Simulation summary

KNaS [P63/mmc] was studied in MACE-MPA-0 (machine-learned potential) (remark: without LO-TO splitting), where its ω_max(Γ) equals 251 1/cm.
Sc4HfAg [P4/mmm] was studied in r2SCAN+rVV10, where its cell volume per atom equals 22.7 Å3/atom.
Within PBEsol+U, magnesium metavanadate [C2/m] (-0.8% biaxial strain in the (001) plane) (remark: doubtful: this method may have relaxed the cell to another structure than the given one) is found to have a theoretical smallest valence-to-conduction band gap at the same k-point of 3.025 eV.
ordered MgSe0.5Te0.5 [R3m] was studied in DFT (r2SCAN), where its cell volume per atom equals 29.8 Å3/atom.